Simulation summary

Q: What does DFT (PBEsol) give for the band of the rock of CH3 bonded to Si (mixed with the antisymmetric Si-C stretch of CH3 bonded to Si; the 3rd highest in wavenumber of 3 such; 2 modes per cell) at the reacting site before the step O-SiMe3* + Si2Cl6 → O-Si(SiCl3)Cl2* + SiMe3Cl (earlier: SiMe3(NMe2) binds at O-H and loses NMe2 as HNMe2; SiCl3 = trichlorosilyl) on (101)-oriented alpha-cristobalite SiO2 with 4.9 Q3 Si-OH surface sites per nm² (1.6 nm² surface cell) (remark: not checked against measurements; less sure, as it couples to atoms that were held; rough, from few k-points)?
A: The infrared intensity (per cell, summed over both in-plane directions) is 25 km/mol.